Simulation summary

According to transition-state theory on HSE06-D3(BJ)//r2SCAN+rVV10 with a CCSD(T) cluster correction, the reaction O-SiH2(NHtBu)* + NH3 → O-SiH(NH2)(NHtBu)* + H2 (co-reactant's ligand exchange; following O-H* + SiH2(NHtBu)2 → O-SiH2(NHtBu)* + tBuNH2; the grafted Si is bonded to one O of the surface) on α-cristobalite SiO2(101) slab with 4.9 single Si–OH groups per square nanometer of surface (1.63 nm² supercell) (remark: r2SCAN+rVV10 missed its lab check on barriers; a higher saddle may lie on the way) has a log10 of the rate of crossing the barrier in s⁻¹ (from the gas at 1 Torr, per free site, 100 °C) of -14.4, a log10 of the rate of crossing the barrier in s⁻¹ (from the gas at 1 Torr, per free site, 200 °C) of -11.2, a log10 of the rate of crossing the barrier in s⁻¹ (from the gas at 1 Torr, per free site, 300 °C) of -9.1, a log10 of the rate of crossing the barrier in s⁻¹ (from the gas at 1 Torr, per free site, 400 °C) of -7.7, a log10 of the rate constant of crossing the barrier in s⁻¹ (from the adsorbed state, 100 °C) of -12.4 and a log10 of the rate constant of crossing the barrier in s⁻¹ (from the adsorbed state, 200 °C) of -7.5.
At the transition-state theory on r2SCAN+rVV10 level, the etch step (*Ge)2(*GeF)GeF + HCl(g) → (*Ge)2GeClF + *GeHF (HCl breaking the Ge-Ge dimer bond) on Ge(100)-(2×1), with one F on each dimer atom (1.28 nm² cell) (remark: this method missed its lab check on barriers) shows a log10 of the rate of crossing the barrier in s⁻¹ (from the gas at 1 Torr, per free site, 25 °C) of -9.7, a log10 of the rate of crossing the barrier in s⁻¹ (from the gas at 1 Torr, per free site, 250 °C) of -4.1, a log10 of the rate of crossing the barrier in s⁻¹ (from the gas at 1 Torr, per free site, 600 °C) of -1.0, a log10 of the rate constant of crossing the barrier in s⁻¹ (from the adsorbed state, 25 °C) of -5.4, a log10 of the rate constant of crossing the barrier in s⁻¹ (from the adsorbed state, 250 °C) of 2.4 and a log10 of the rate constant of crossing the barrier in s⁻¹ (from the adsorbed state, 600 °C) of 6.6.